Simulation summary

compound & symmetry & case & functional & remark & result \\
\hline
ordered Hf$_{0.5}$Zr$_{0.5}$O$_{2}$ & Pc, monoclinic & V$_{Hf}$, net spin 1 μB at charge -1 and 0 μB at charge -2 & HISS & this method missed its lab check & transition level above valence band (-1/-2) 2.43 eV; transition level below conduction band (-1/-2) 4.06 eV \\
the gas-phase ion-pair formation e⁻ + La(NMe2)2(OH) → La(NMe2)2⁺ + OH⁻ + e⁻ & - & - & CCSD(T)//ωB97X-D3(BJ) & not checked against measurements & thermochemical threshold energy at 0 K 8.01 eV \\
HfN & Fm-3m & free-standing 0.61 nm diameter [111] nanowire, 20 atoms per repeat, as Hf10N10, 300 K, current along the wire & RPBE on rescaled r2SCAN geometries & not checked against measurements; partly reconstructed from the ideal cut; gapped, so only thermal carriers conduct and the value is very unsure; another spin state competes & ballistic conductance 0.0255 G₀; ballistic conductance per cross-sectional area 0.0066 ×10¹⁵ S/m²; ratio to the bulk's ballistic conductance per area 0.0057; ratio to the bulk's conductivity (at the same constant relaxation time) 0.0004 \\
bixbyite In2O3 & Ia-3 & interstitial Si, charge +4, no free-carrier scattering, 1e20 defects/cm³ & PBEsol (partly with r2SCAN force constants) + T-matrix and Boltzmann transport & the same calculation in r2SCAN missed its lab check on dopants that give free carriers; the defect's scattering is probably a little low & lattice thermal conductivity at 300 K (free paths limited by boundaries to 20 nm) 2.72 W/(m K); lattice thermal conductivity at 300 K (free paths limited by boundaries to 100 nm) 3.89 W/(m K); lattice thermal conductivity at 300 K (free paths limited by boundaries to 1000 nm) 6.09 W/(m K) \\
α-cristobalite SiO$_{2}$(101) with 4.9 Si-H sites per nm² & - & O atom (in HO2; bonded to H and O; donating an H bond to O) of reacted O3 (split into OH (with H from the slab, on Si) and HO2 (with H from the slab, on Si)), coverage 0.61 per nm² & r2SCAN ΔSCF on r2SCAN+rVV10 geometries & its lab check passed, but had no case like this; other products may be lower & initial-state part of the O 1s shift (relative to the substrate's own line) 1.37 eV \\
rutile GeO$_{2}$ (P42/mnm) doped with Ce on 6.25% of the Ge sites (2.2×10²¹ cm⁻³) & - & periodic array of neutral dopants, at the undoped r2SCAN lattice, site symmetry mmm, no spin-orbit coupling & LAK on r2SCAN geometries & not checked against measurements; another form is close in energy, and other methods may prefer it & calculated mean energy of the second-lowest impurity band in the gap (above the valence band edge) 3.14 eV; calculated bottom of the second-lowest impurity band in the gap (above the valence band edge) 3.13 eV; calculated top of the second-lowest impurity band in the gap (above the valence band edge) 3.15 eV; filling of the second-lowest impurity band in the gap 0.0 %; share on Ce of the second-lowest impurity band in the gap 97 %; share on Ce's neighbors of the second-lowest impurity band in the gap 2 % \\
gas-phase reaction Ru(CH$_{2}$CHCH$_{2}$)$_{2}$(COD) + Al(CH$_{3}$)$_{3}$ → Ru(CH$_{2}$CHCH$_{2}$)(CH$_{3}$)(COD) + Al(CH$_{2}$CHCH$_{2}$)(CH$_{3}$)$_{2}$ & - & cod: 1,5-cyclooctadiene & transition-state theory with Eckart tunneling on ωB97M-V//ωB97X-D3(BJ) & not checked against measurements; part of the path wasn't followed, so the barrier may be higher & log10 of the reaction probability per collision (100 °C, high-pressure limit) -21.3; log10 of the reaction probability per collision (200 °C, high-pressure limit) -18.2; log10 of the reaction probability per collision (300 °C, high-pressure limit) -16.2; log10 of the reaction probability per collision (400 °C, high-pressure limit) -14.7 \\
clean Si$_{0.5}$Ge$_{0.5}$(001)-2×1 slab & - & band of the Si-Ge stretch of GeH3 bonded to Si (mixed with the motion of the slab's own bonds; one mode per cell) at the reacting site after the step GeH4(g) → GeH3* + H* (at the two atoms of one dimer (bare Si and bare Si)), 2.5 nm² cell & PBEsol & not checked against measurements; the product may have lower forms & infrared intensity (per cell, field normal to the surface) 0.1 km/mol \\
gas-phase reaction CH3CH2N(CH3)CH3 → CH3CH2NCH3 + CH3 & - & - & RPBE//PBE0-D3(BJ) & not checked against measurements & reaction enthalpy at 298 K 270.7 kJ/mol \\
bulk GaSb (F-43m) in which 3.12% of the antimony sites are occupied by tin (impurity density 5.5×10²⁰ cm⁻³) & - & periodic array of neutral dopants, at the undoped r2SCAN+rVV10 lattice, no spin-orbit coupling & TASK on r2SCAN geometries & not checked against measurements & shift of the valence band edge on doping (aligned at the host's cores) 0.105 eV; spectral weight kept by the valence band edge 97 %; share of the valence band edge on Sn 3.9 %; shift of the conduction band edge on doping (aligned at the host's cores) 0.079 eV; spectral weight kept by the conduction band edge 99 %; share of the conduction band edge on Sn 0.6 % \\
first transition state in the aqueous cleavage of the Hf-O bond of HfF3-OSi(OH)3 (a cluster model of a silicate of Hf) by HCl & - & 3 further explicit waters, etchant at 1 mol/L, its parts already together, a path on which the metal first binds the new group; at this point: Hf-Cl forms & ωB97M-V/SMD//B3LYP-D4 & - & Hf-O Wiberg bond order (bond to the leaving group) 0.72; intrinsic atomic orbital charge on the leaving O -0.98 e; Hf-Cl Wiberg bond order (forming bond) 0.19 \\
reaction Mo((CH3)3CN)2(N(CH3)2)2* → Mo((CH3)3CN)(N(CH3)2)2* + (CH3)3CN* on Si-terminated tetragonal MoSi2(112) precovered with 4.8 Cl per nm² & - & 1.65 nm² cell & harmonic transition-state theory on RPBE//rev-vdW-DF2 & the surface itself rearranges; the layer rearranges into a higher form than its reference, and a lower one may exist; only an estimate, as no saddle converged; may be too fast, as any rise to the separated fragments isn't counted & log10 of the reaction probability per collision from the gas (300 °C, if the layer doesn't block it) -67.0 \\
cubic SrTiO$_{3}$ (Pm-3m) with Y/(Y+Sr) = 6.25% (1.0×10²¹ cm⁻³) & - & periodic array of neutral dopants, at the undoped r2SCAN lattice, no spin-orbit coupling & r²SCAN & the same calculation in HSE06 missed its lab check; forms that distort the whole host were lower & calculated change in the band gap (undoped host with as many electrons in jellium) 0.088 eV; optical effective mass (undoped host with as many electrons in jellium) 0.740 m_e; unscreened plasma energy (undoped host with as many electrons in jellium) 1.40 eV \\
clean Mo(110) & - & band of the rock of CH3 bonded to N (mixed with the wag of CH2 bonded to two Mo and N; 2 modes per cell) at the reacting site after the step NMe2* → MeN=CH2* + H* (earlier: NMe2 is adsorbed alone), 1.1 nm² cell & r2SCAN+rVV10 & not checked against measurements; the product may have lower forms & infrared intensity (per cell, field normal to the surface) 1.0 km/mol \\
amorphous ZrSiO$_{4}$ with one added Mo atom & - & charge 0, mean over cells' lowest sites & r²SCAN & this method missed its lab check; a learned potential made the glass & distance from Mo to its nearest atom 2.05 Å \\
the aqueous cleavage of the Ge-O bond of GeH3-OH by F⁻ & - & 3 further explicit waters, etchant at 1 mol/L, associative path & ωB97M-V/SMD//B3LYP-D4 & this method missed its lab check & electronic energy of the product complex relative to the separated reactants 32.6 kJ/mol \\